First-principles data

Lu2Ba2O5 in P4/mmm | SCAN+rVV10 | hole mass (harmonic mean over directions) 1.501 m_e
MgTlAs in P4/nmm | DFT (r2SCAN) (remark: doubtful: the gap is so narrow that the bands may be inverted) | hole mass (harmonic mean over directions) 0.489 m_e